We ran r2SCAN+U and HSE06 on LaMoO4 (I41/a) and found that its strongest infrared line wavenumber is 661 cm⁻¹, its absolute infrared intensity of the most intense band is 3320 km/mol, its sum of IR intensities is 6692 km/mol and its maximum polar-mode LO frequency ω$_{LO}$ is 830 cm⁻¹.
When orthorhombic Nd$_2$Li$_2$Si$_3$ (Cmcm, orthorhombic) is calculated with DFT (r2SCAN), the critical temperature T$_c$ (Coulomb pseudopotential μ* = 0.10, 4f moments excluded) is 0.00 K and the critical temperature T$_c$ (Coulomb pseudopotential μ* = 0.16, 4f moments excluded) is 0.00 K.
When orthorhombic Ag$_2$SrSiSe$_4$ (I222, orthorhombic) is calculated with r2SCAN and r2SCAN+rVV10, the largest component of the Pockels tensor is 2.39 pm/V, the maximum n³r is 41.9 pm/V and the maximum electro-optic figure of merit n³r/ε (ε along the field) is 3.03 pm/V.
We ran DFT (r2SCAN) on Mg3TeO6 (R-3) and found that its dν/dP of the highest-wavenumber mode is 6.1 cm-1/GPa, its −∂ln ν/∂ln V for the topmost phonon mode is 1.08, its lowest mode Grüneisen parameter γ$_i$, excluding modes below 50 cm-1 is 0.2 and its bulk modulus B is 137 GPa.